single Si atom adsorbed on monolayer 1T-PtS2
functional: rev-vdW-DF2
remark: the same calculation in r2SCAN+rVV10 missed its lab check on barriers
adatom migration barrier for hopping in the most favourable direction: 0.226 eV

amorphous indium gallium zinc oxide with an atomic ratio of In:Ga:Zn = 5:1:3, O atom (bonded to 3 In; 3.20 Å from the defect) at interstitial H (charge +1; as a hydroxyl; nearest metals In at 2.6 Å, In at 2.6 Å, In at 2.7 Å, In at 2.7 Å and In at 2.8 Å)
functional: r2SCAN
remark: not checked against measurements; a learned potential made the glass; without the cell's charged background, about 0.2 eV higher per unit of positive charge; with the core hole its sign may differ
initial-state O 1s binding energy relative to the average for oxygen in the defect-free film: -0.23 eV
initial-state ΔBE(O 1s) vs. the same atom without the defect: 0.12 eV

gaseous SiCl2(OMe), name: dichloro(methoxo)silicon
functional: binary-encounter-Bethe (BEB) theory on G0W0 levels//ωB97X-D3(BJ)
remark: not checked against measurements
total electron-impact ionization cross section at 70 eV: 14.2 Å²
total electron-impact ionization cross section at 100 eV: 13.7 Å²
total electron-impact ionization cross section at 200 eV: 10.8 Å²
total electron-impact ionization cross section at 500 eV: 6.27 Å²
total electron-impact ionization cross section at 1000 eV: 3.78 Å²

amorphous In-Ga oxide (In:Ga = 3:1), O atom (bonded to 3 In at 2.06 to 2.13 Å), defect-free, quenched sample 6
functional: r2SCAN with semicore states
remark: such values missed their lab check; a learned potential made the glass
¹⁷O quadrupolar coupling constant C_Q: 4.58 MHz

SiO2(101) (α-cristobalite, 4.9 single silanols/nm²), band of the Si-O stretch of O bonded to Si and Y (the higher in wavenumber of 2 such; one mode per cell) at the reacting site before the step Y-O-H* + HfCl4 → Y-O-HfCl3* + HCl (earlier: YCp3 binds at O-H and loses Cp as CpH, then H2O replaces the grafted group's Cp with OH, releasing CpH (twice)), A_cell = 1.6 nm²
functional: PBEsol
remark: such values missed their lab check in r2SCAN+rVV10; one OH had gained or lost an atom beforehand, which the equation doesn't show
harmonic frequency: 1060 cm^-1

ordered Hf0.5Zr0.5O2 [Pc], Rh-for-Hf substitution, total spin moment of 0 μB in the -1 charge state and 1 μB in the -2 charge state
functional: HSE06
remark: the host also self-traps holes; such energies were too low in their lab check
vertical emission energy for radiative hole capture at charge state -2: 2.18 eV
vertical photoionisation energy for hole release from charge state -1: 5.09 eV

ordinary-density a-SiO2 from a bond-switching model, with one extra Ir atom, most stable site in each amorphous cell, cell-averaged
functional: r2SCAN+rVV10 on r2SCAN geometries
remark: not checked against measurements; the glass is a bond-switching model
charge-state transition level (+2/+1) referenced to the VBM: 1.20 eV
charge-state transition level (+1/0) referenced to the VBM: 2.36 eV
charge-state transition level (0/-1) referenced to the VBM: 4.24 eV

third transition state in the aqueous cleavage of the Ge-H bond of GeH3-H by OH⁻ with N(CH3)4⁺, 3 further explicit waters, etchant at 1 mol/L, its parts already together, associative path; at this point: H transfer
functional: B3LYP-D4/C-PCM
remark: a structure keeps a stray imaginary mode
r(Ge–H_leaving): 3.385 Å
magnitude of the imaginary wavenumber: 1255 cm^-1

hydroxylated MgO(111), with 13.1 bridging OH per nm², loss peak (mostly the O-H stretch of OH bonded to three Mg) in the infrared difference spectrum (after less before, reacting groups only, field normal to the surface, 20 cm-1 line width) of the step O-H* + Hf(NMe2)4 → O-Hf(NMe2)3* + HNMe2, 0.9 nm² cell
functional: r2SCAN+rVV10
remark: not checked against measurements; the product may have lower forms
lost infrared intensity, normalised to one cell and quoted for a single line of matching height: 7.7 km/mol

alpha-Al2O3 [R-3c], F on O's site next to a vacancy of O, net spin 0 μB at charge +3 and 1 μB at charge +2, in a metastable form at charge +3
functional: HSE06
remark: the pair isn't bound at some charges; such values missed their lab check
structural relaxation energy of the q = +3 state from the atomic positions of the q = +2 state: 1.57 eV
HR factor, q = +3, starting at the q = +2 geometry: 26
1D effective phonon energy ħΩ, charge +3, +3/+2 CCD: 53 meV
structural relaxation energy of the q = +2 state from the atomic positions of the q = +3 state: 1.58 eV
HR factor, q = +2, starting at the q = +3 geometry: 26
1D effective phonon energy ħΩ, charge +2, +3/+2 CCD: 54 meV

MoCl4* → MoCl3* + Cl* on I-precovered, Si-terminated Mo3Si(110) (5.9 I/nm²), lateral cell area: 1.35 nm²
functional: harmonic transition-state theory on r2SCAN+rVV10//rev-vdW-DF2
remark: the same calculation in rev-vdW-DF2 missed its lab check on clean surfaces' barriers; may be too fast, as any rise to the separated fragments isn't counted
log10 of the forward rate constant in s⁻¹ at 200 °C: 1.4
log10 of the forward rate constant in s⁻¹ at 300 °C: 3.2
log10 of the forward rate constant in s⁻¹ at 400 °C: 4.4
decadic logarithm of the reactive sticking coefficient at 300 °C in the absence of blocking by the layer: -10.3

C [Fd-3m], W on C's site, charge +2, W relaxed off the site, no free-carrier scattering, 1e20 defects/cm³
functional: HSE06 (partly with r2SCAN force constants) + T-matrix and Boltzmann transport
remark: the same calculation in r2SCAN missed its lab check on dopants that give free carriers; from a small supercell, whose images affect the defect strongly
κL (300 K, boundary MFP 20 nm): 57.7 W m-1 K-1
κL (300 K, boundary MFP 100 nm): 136 W m-1 K-1
κL (300 K, boundary MFP 1000 nm): 218 W m-1 K-1

rutile titanium(IV) oxide, Tc-for-Ti substitution, total spin moment of 2 μB in the +1 charge state and 3 μB in the 0 charge state
functional: r2SCAN
remark: depends on the cell's size; the host also self-traps holes; such barriers missed their lab check, and real ones can be far lower
hole capture barrier from Marcus theory (initial charge state 0): 0.02 eV

monoclinic hafnium dioxide, defect pair of a Ba-for-Hf substitution and Cu at an interstitial site, charge +1, spin 1, about C1 symmetry, nucleus: O with 1 Cu at 1.90 Å, 2 Hf at 2.02 to 2.14 Å and 1 Ba at 2.44 Å, 1.9 Å from the atom with the most spin
functional: HSE06
a_iso(¹⁷O): -20.0 MHz
axial component of the ¹⁷O hyperfine tensor, (A∥ − A_iso)/2: -7.57 MHz
¹⁷O quadrupole coupling constant: -4.39 MHz
EFG asymmetry parameter η: 0.69
local spin population from Voronoi analysis: 0.085 electrons
net s-electron spin within the atom's projector augmented-wave sphere: 0.005 electrons

zinc-blende GaAs [F-43m], C on As's site next to a vacancy of As, net spin 1 μB at charge +1 and 0 μB at charge 0
functional: HSE06
remark: one charge is never the lowest (negative U); such values missed their lab check
structural relaxation energy of the q = 0 state from the atomic positions of the q = +1 state: 0.70 eV

HCN* → CN* + H* on Al/Ru-terminated RuAl(110)
functional: r2SCAN+rVV10//rev-vdW-DF2
remark: not checked against measurements; the slab's lower magnetic state isn't used
reaction energy E_rxn, non-interacting separate adsorbates: 0.06 eV